Computed values

When ordered Mg$_{0.5}$Zn$_{0.5}$Ga$_{0.5}$Al$_{1.5}$O$_{4}$ (R3m) is calculated with DFT-PBE, the theoretical E$_{g}$^dir is 3.963 eV. When ordered Lu$_{2}$In$_{2}$Al$_{0.5}$Ga$_{0.5}$N$_{5}$ (Pm) is calculated with DFT-PBE, the theoretical E$_{g}$^dir is 1.403 eV.